Calculated properties

amorphous Si$_{46}$N$_{32}$C$_{26}$H$_{28}$ (SiCN:H, [H] = 21 at.%), one CO molecule, in the ring of 11 Si, 7 C and 4 N atoms forming one cell's bottleneck, centered 1.87 Å from the closest atom of the undeformed glass, with a closest contact of 2.07 Å between O and H / PBE0-D3(BJ) on r2SCAN+rVV10 geometries (remark: not checked against measurements; the glass is a bond-switching model; for the intact gas, which may also react with the glass) / overall permeation barrier along the optimal minimum-energy path (MEP) through the glass, referenced to the isolated gas species: 0.44 eV
B- and P-doped silica glass with B:P:Si = 3:2:14 (simulated as Si$_{28}$B$_{6}$P$_{4}$O$_{75}$), one NO molecule, at one cell's bottleneck, in a ring of 7 Si, 1 B, 3 P and 11 O atoms, centred 2.27 Å from the nearest atom of the undisturbed glass, closest contact O to O 2.57 Å / rev-vdW-DF2 on r2SCAN+rVV10 geometries (remark: not checked against measurements; the glass is a bond-switching model; the search can miss sites where the gas takes an electron or reacts) / overall permeation barrier along the optimal minimum-energy path (MEP) through the glass, referenced to the isolated gas species: 0.39 eV / energy barrier for diffusion along the easiest path through the glass (highest point minus lowest-energy site): 0.69 eV
fluorosilicate glass (SiOF) with 7% F (modelled as Si36F8O68), one NO molecule, at one cell's bottleneck, centred 2.49 Å from the nearest atom of the undisturbed glass, closest contact N to F 2.58 Å / PBE0-D3(BJ) on r2SCAN+rVV10 geometries (remark: not checked against measurements; the glass is a bond-switching model; the search can miss sites where the gas takes an electron or reacts) / overall permeation barrier along the optimal minimum-energy path (MEP) through the glass, referenced to the isolated gas species: 0.10 eV / energy barrier for diffusion along the easiest path through the glass (highest point minus lowest-energy site): 0.37 eV
a-SiN:H with 20 at.% H (Si$_{44}$N$_{62}$H$_{26}$ model), one He atom, at the bottleneck found in one amorphous cell, encircled by 9 Si and 9 N atoms, centered 1.5 Å from the closest unperturbed network atom, He and H making the closest contact at 1.73 Å / r2SCAN on r2SCAN+rVV10 geometries (remark: not checked against measurements; the glass is a bond-switching model) / overall permeation barrier along the optimal minimum-energy path (MEP) through the glass, referenced to the isolated gas species: 0.51 eV / energy barrier for diffusion along the easiest path through the glass (highest point minus lowest-energy site): 0.44 eV
glassy AlN, one H2 molecule, at the bottleneck of one simulation cell, within a ring of 3 Al and 3 N, centered 1.63 Å from the nearest atom of the unperturbed glass, shortest contact H···N 1.67 Å / PBE0-D3(BJ) on r2SCAN+rVV10 geometries (remark: not checked against measurements; a learned potential made the glass; for the intact gas, which may also react with the glass) / overall permeation barrier along the optimal minimum-energy path (MEP) through the glass, referenced to the isolated gas species: 4.69 eV / energy barrier for diffusion along the easiest path through the glass (highest point minus lowest-energy site): 4.28 eV
amorphous Ta2O5, one N2 molecule, at one cell's bottleneck, in a ring of 5 Ta and 5 O atoms, centred 1.86 Å from the nearest atom of the undisturbed glass, closest contact N to O 2.59 Å / PBE0-D3(BJ) on r2SCAN+rVV10 geometries (remark: not checked against measurements; a learned potential made the glass) / overall permeation barrier along the optimal minimum-energy path (MEP) through the glass, referenced to the isolated gas species: 1.47 eV / energy barrier for diffusion along the easiest path through the glass (highest point minus lowest-energy site): 1.46 eV
amorphous sp²-bonded BN, one He atom, at one cell's bottleneck, in a ring of 7 B and 7 N atoms, centred 1.7 Å from the nearest atom of the undisturbed glass, closest contact He to N 2.19 Å / rev-vdW-DF2 on r2SCAN+rVV10 geometries (remark: not checked against measurements; the glass is a bond-switching model) / overall permeation barrier along the optimal minimum-energy path (MEP) through the glass, referenced to the isolated gas species: 0.92 eV / energy barrier for diffusion along the easiest path through the glass (highest point minus lowest-energy site): 0.99 eV
amorphous organosilica (SiCOH) with a quarter of its siloxane linkages replaced by Si-CH$_{2}$-Si (represented by Si$_{32}$C$_{16}$O$_{48}$H$_{32}$), one N2 molecule / r2SCAN+rVV10 (remark: not checked against measurements; the glass is a bond-switching model; in some cells the top is approximate, as no saddle converged) / gas permeation barrier, taken as the maximum insertion energy along the easiest path through the glass with respect to the free gas (median of 5 supercells): 0.53 eV / ZPE-corrected E$_{a}$ for permeation (energy maximum on the lowest-barrier route through the amorphous solid, relative to the free gaseous permeant, median of 5 cells): 0.57 eV / activation energy for diffusion, from the most stable site to the top of the easiest path through the glass (median of 5 cells): 0.79 eV / E$_{top}$ − E$_{site}$ for diffusion, ZPE included (highest point of the easiest path through the glass above the lowest-energy site, 5-cell median): 0.81 eV
densified vitreous SiO$_{2}$, one CO2 molecule, at the bottleneck of one simulation cell, within a ring of 8 Si and 8 O, centered 2.11 Å from the nearest atom of the unperturbed glass, shortest contact C···O 2.43 Å / r2SCAN+rVV10 (remark: not checked against measurements; the glass is a bond-switching model; a lower path may be missing) / overall permeation barrier along the optimal minimum-energy path (MEP) through the glass, referenced to the isolated gas species: 2.24 eV / energy barrier for diffusion along the easiest path through the glass (highest point minus lowest-energy site): 2.47 eV / ZPE-corrected minus uncorrected permeation barrier: 0.06 eV
glassy Si$_{4}$O$_{5}$N$_{2}$, one N2 molecule, guest in the ring of 6 Si, 3 N and 3 O forming one cell's bottleneck, centered 1.89 Å from the nearest atom of the guest-free glass, with a closest N–O contact of 2.50 Å / r2SCAN on r2SCAN+rVV10 geometries (remark: not checked against measurements; a learned potential made the glass) / overall permeation barrier along the optimal minimum-energy path (MEP) through the glass, referenced to the isolated gas species: 1.73 eV / energy barrier for diffusion along the easiest path through the glass (highest point minus lowest-energy site): 1.77 eV
glassy ZrO$_{2}$, one H2 molecule, at the bottleneck of one simulation cell, within a ring of 4 Zr and 4 O, centered 1.55 Å from the nearest atom of the unperturbed glass, shortest contact H···O 1.33 Å / r2SCAN+rVV10 (remark: not checked against measurements; a learned potential made the glass; for the intact gas, which may also react with the glass) / overall permeation barrier along the optimal minimum-energy path (MEP) through the glass, referenced to the isolated gas species: 1.64 eV / energy barrier for diffusion along the easiest path through the glass (highest point minus lowest-energy site): 1.61 eV / ZPE-corrected minus uncorrected permeation barrier: 0.16 eV
glassy Al$_{2}$O$_{3}$, one He atom / PBE0-D3(BJ) on r2SCAN+rVV10 geometries (remark: not checked against measurements; a learned potential made the glass) / gas permeation barrier, taken as the maximum insertion energy along the easiest path through the glass with respect to the free gas (median of 5 supercells): 1.51 eV / activation energy for diffusion, from the most stable site to the top of the easiest path through the glass (median of 5 cells): 1.35 eV
hydrogenated amorphous silicon carbide (SiC:H) with 42% H (modelled as Si40C44H60), one Ar atom / rev-vdW-DF2 on r2SCAN+rVV10 geometries (remark: not checked against measurements; the glass is a bond-switching model; in some cells the top is approximate, as no saddle converged) / gas permeation barrier, taken as the maximum insertion energy along the easiest path through the glass with respect to the free gas (median of 5 supercells): 2.24 eV / activation energy for diffusion, from the most stable site to the top of the easiest path through the glass (median of 5 cells): 2.00 eV
amorphous SiOCN network in which 11% of the atoms are hydrogen (simulation cell Si$_{40}$O$_{40}$N$_{18}$C$_{10}$H$_{14}$), one CO2 molecule / r2SCAN on r2SCAN+rVV10 geometries (remark: not checked against measurements; the glass is a bond-switching model; for the intact gas, which may also react with the glass) / gas permeation barrier, taken as the maximum insertion energy along the easiest path through the glass with respect to the free gas (median of 5 supercells): 0.97 eV / activation energy for diffusion, from the most stable site to the top of the easiest path through the glass (median of 5 cells): 1.21 eV
organosilicate glass (SiCOH) with one methyl group to each Si (modelled as Si22C22O33H66), one CO2 molecule, at one cell's bottleneck, centred 2.23 Å from the nearest atom of the undisturbed glass, closest contact O to H 2.40 Å / PBE0-D3(BJ) on r2SCAN+rVV10 geometries (remark: not checked against measurements; the glass is a bond-switching model; one of the path's saddles is unconfirmed, so the barrier may be too low) / overall permeation barrier along the optimal minimum-energy path (MEP) through the glass, referenced to the isolated gas species: -0.05 eV / energy barrier for diffusion along the easiest path through the glass (highest point minus lowest-energy site): 0.26 eV
organosilicate glass (SiCOH) with two methyl groups to three Si (modelled as Si27C18O45H54), one CO molecule, at one cell's bottleneck, centred 1.86 Å from the nearest atom of the undisturbed glass, closest contact C to H 2.44 Å / PBE0-D3(BJ) on r2SCAN+rVV10 geometries (remark: not checked against measurements; the glass is a bond-switching model) / overall permeation barrier along the optimal minimum-energy path (MEP) through the glass, referenced to the isolated gas species: 0.15 eV / energy barrier for diffusion along the easiest path through the glass (highest point minus lowest-energy site): 0.40 eV
hydrogenated a-C containing 36 atom % H (C$_{96}$H$_{54}$ supercell), one CO molecule, bottleneck in one amorphous cell, ringed by 17 C atoms, centred 1.63 Å from the closest atom of the unperturbed matrix, shortest contact d(O–H) = 2.03 Å / PBE0-D3(BJ) on r2SCAN+rVV10 geometries (remark: not checked against measurements; the glass is a bond-switching model; for the intact gas, which may also react with the glass) / overall permeation barrier along the optimal minimum-energy path (MEP) through the glass, referenced to the isolated gas species: 1.72 eV / energy barrier for diffusion along the easiest path through the glass (highest point minus lowest-energy site): 1.88 eV
glassy ZrSiO$_{4}$, one He atom, at one cell's limiting aperture, a ring window of 3 Zr, 4 Si and 7 O atoms, centered 1.59 Å from the closest atom of the undeformed glass, nearest contact He–O 2.08 Å / rev-vdW-DF2 on r2SCAN+rVV10 geometries (remark: the same calculation in r2SCAN+rVV10 missed its lab check on average over such films; a learned potential made the glass) / overall permeation barrier along the optimal minimum-energy path (MEP) through the glass, referenced to the isolated gas species: 0.98 eV / energy barrier for diffusion along the easiest path through the glass (highest point minus lowest-energy site): 1.03 eV
a-Si:H supercell of composition H$_{12}$Si$_{108}$ (hydrogen atomic fraction 10%), one H2 molecule, bottleneck in one amorphous cell, ringed by 15 Si atoms, centred 1.4 Å from the closest atom of the unperturbed matrix, shortest contact d(H–H) = 1.62 Å / r2SCAN on r2SCAN+rVV10 geometries (remark: not checked against measurements; a learned potential made the glass; for the intact gas, which may also react with the glass) / overall permeation barrier along the optimal minimum-energy path (MEP) through the glass, referenced to the isolated gas species: 0.95 eV / energy barrier for diffusion along the easiest path through the glass (highest point minus lowest-energy site): 0.86 eV
amorphous SiO2 with one OH group to six Si (modelled as Si36O75H6), one triplet O2 molecule, at one cell's bottleneck, in a ring of 10 Si and 10 O atoms, centred 2.28 Å from the nearest atom of the undisturbed glass, closest contact O to O 2.58 Å / rev-vdW-DF2 on r2SCAN+rVV10 geometries (remark: not checked against measurements; the glass is a bond-switching model; the search can miss sites where the gas takes an electron or reacts) / overall permeation barrier along the optimal minimum-energy path (MEP) through the glass, referenced to the isolated gas species: 0.37 eV / energy barrier for diffusion along the easiest path through the glass (highest point minus lowest-energy site): 0.61 eV
amorphous organosilicate dielectric (SiCOH) averaging 0.33 methyl groups per silicon atom (simulated as Si$_{30}$C$_{10}$O$_{55}$H$_{30}$), one He atom, at the bottleneck of one simulation cell, centered 2.08 Å from the nearest atom of the unperturbed glass, shortest guest–host contact He···H 2.19 Å / PBE0-D3(BJ) on r2SCAN+rVV10 geometries (remark: not checked against measurements; the glass is a bond-switching model) / overall permeation barrier along the optimal minimum-energy path (MEP) through the glass, referenced to the isolated gas species: 0.01 eV / energy barrier for diffusion along the easiest path through the glass (highest point minus lowest-energy site): 0.06 eV
phosphosilicate glass (PSG) with P:Si = 1:8 (Si$_{32}$P$_{4}$O$_{74}$ model), one H2O molecule / PBE0-D3(BJ) on r2SCAN+rVV10 geometries (remark: not checked against measurements; the glass is a bond-switching model; in some cells a lower path may be missing, or one of the path's saddles is unconfirmed, so the barrier may be too low) / gas permeation barrier, taken as the maximum insertion energy along the easiest path through the glass with respect to the free gas (median of 5 supercells): 0.23 eV / activation energy for diffusion, from the most stable site to the top of the easiest path through the glass (median of 5 cells): 0.80 eV
glassy HfSiO$_{4}$, one triplet O2 molecule, bottleneck in one amorphous cell, ringed by 2 Hf, 6 Si and 8 O atoms, centred 1.45 Å from the closest atom of the unperturbed matrix, shortest contact d(O–O) = 2.42 Å / r2SCAN+rVV10 (remark: not checked against measurements; a learned potential made the glass; bonds of the glass change; the search can miss sites where the gas takes an electron or reacts) / overall permeation barrier along the optimal minimum-energy path (MEP) through the glass, referenced to the isolated gas species: 0.74 eV / energy barrier for diffusion along the easiest path through the glass (highest point minus lowest-energy site): 1.08 eV / ZPE-corrected minus uncorrected permeation barrier: 0.05 eV
amorphous silicon oxycarbide with 9% C and no H (modelled as Si42C10O64), one CO2 molecule, at one cell's bottleneck, centred 2.83 Å from the nearest atom of the undisturbed glass, closest contact C to O 2.84 Å / r2SCAN on r2SCAN+rVV10 geometries (remark: not checked against measurements; the glass is a bond-switching model; for the intact gas, which may also react with the glass; one of the path's saddles is unconfirmed, so the barrier may be too low) / overall permeation barrier along the optimal minimum-energy path (MEP) through the glass, referenced to the isolated gas species: -0.04 eV / energy barrier for diffusion along the easiest path through the glass (highest point minus lowest-energy site): 0.10 eV